{"compound": "bare Mo(110) surface", "system": "bis(tert-butylimido)bis(dimethylamido)molybdenum adsorbed on a full inhibitor layer of butylphosphonic acid (bound by BuPO3H2 → PC4H10O3* + ½ H2; 5.9 per nm²), less one molecule per cell,, A = 1.54 nm², P = 10 Pa", "method": "transition-state theory on rev-vdW-DF2//r2SCAN+rVV10", "remark": "not checked against measurements; the reference layer relaxed to a lower form; with estimated vibrations", "log10 of the equilibrium fractional coverage by the intact molecule at 250 °C, ignoring reactions": -11.3}
{"compound": "O_i in a-In-Ga-O (In:Ga = 2:1)", "system": "peroxo site (q = 0 geometry), O(1)–In 2.15/2.15 Å, O(2)–Ga 1.93 Å, O(2)–In 2.30 Å", "method": "HISS", "remark": "a learned potential made the glass; not checked against measurements, and a related check on crystals missed; one site in one model", "transition level (0/2-) below Ec [eV]": 0.96, "transition level (0/2-) above Ev [eV]": 2.53}
{"compound": "amorphous indium gallium zinc oxide with an atomic ratio of In:Ga:Zn = 3:1:2", "system": "O atom (bonded to 2 In and 2 Zn; 2.90 Å from the defect) at interstitial H (charge -1; as a hydroxyl; nearest metals Zn at 2.3 Å, Zn at 2.5 Å, In at 2.6 Å, In at 2.6 Å and In at 2.9 Å)", "method": "LAK on r2SCAN geometries", "remark": "such values missed their lab check; a learned potential made the glass; it may ionize in a larger cell; metals trap two of the electrons, and in HSE06 such forms are almost never as stable as charge +1", "C_Q(¹⁷O) [MHz]": -2.02}
{"compound": "gas-phase reaction Ge(NEt2)2 → Ge(NEt2) + NEt2", "method": "ωB97M(2)//PBE0-D3(BJ)", "remark": "not checked against measurements", "DH_298 (bond dissociation enthalpy) [kJ mol⁻¹]": 284.8}
{"compound": "gaseous MgMe(NH2)⁻", "system": "doublet, anion of: amido(methyl)magnesium", "method": "ωB97X-D3(BJ)", "remark": "the ion is at best metastable", "d(Mg–C) [Å]": 2.145, "d(Mg–N) [Å]": 1.954, "carbon–magnesium–nitrogen angle [degrees]": 126}
{"compound": "Ge–H bond-breaking reaction between HF and the Ge(GeH₃)₂F–H cluster model of Ge in water", "system": "1 M etchant, 3 more waters treated explicitly, associative channel", "method": "ωB97M-V/C-PCM//B3LYP-D4", "remark": "this method missed its lab check", "ΔG(separated reactants → reactant complex) at 25 °C [kJ mol⁻¹]": 35.9, "ΔG(INT) vs. separated reactants (adduct, 25 °C) [kJ mol⁻¹]": 54.1, "Gibbs free energy ΔG at 25 °C of the second transition state, in which the Ge–H bond breaks and hydrogen is transferred, referenced to infinitely separated reactants [kJ mol⁻¹]": 130.5, "G_rel of the product complex (25 °C, reference: infinitely separated reactants) [kJ mol⁻¹]": -2.6}
{"compound": "amorphous indium gallium zinc oxide with an atomic ratio of In:Ga:Zn = 4:2:3", "system": "In atom (neighbours O at 2.06, 2.12, 2.14, 2.14 and 2.17 Å; nearest metal Ga at 2.87 Å; 2.61 Å from the defect) at interstitial H (charge +1; as a hydroxyl; nearest metals Zn at 2.5 Å, In at 2.6 Å, In at 2.9 Å, In at 3.1 Å and Ga at 3.2 Å)", "method": "r2SCAN", "remark": "not checked against measurements; a learned potential made the glass; without the cell's charged background, about 0.2 eV higher per unit of positive charge; with the core hole its sign may differ", "initial-state chemical shift of the In 1s binding energy from its mean in the defect-free film [eV]": 0.31, "initial-state contribution to the In 1s binding energy shift, referenced to the same atom with no defect present [eV]": 0.51}
{"compound": "MgO", "space_group": "Fm-3m", "system": "Sn on Mg's site, charge +2, no free-carrier scattering, 1e20 defects/cm³", "method": "r2SCAN + T-matrix and Boltzmann transport", "remark": "this method missed its lab check on dopants that give free carriers; the defect's scattering is probably a little low", "average rate of phonon scattering by defects at 2 THz from bond-stiffness changes alone [ns⁻¹]": 0.057, "average rate of phonon scattering by defects at 3 THz from bond-stiffness changes alone [ns⁻¹]": 0.38, "average rate of phonon scattering by defects at 4 THz from bond-stiffness changes alone [ns⁻¹]": 1.2, "average rate of phonon scattering by defects at 6 THz from bond-stiffness changes alone [ns⁻¹]": 6.5, "average rate of phonon scattering by defects at 8 THz from bond-stiffness changes alone [ns⁻¹]": 56, "average rate of phonon scattering by defects at 12 THz from bond-stiffness changes alone [ns⁻¹]": 190}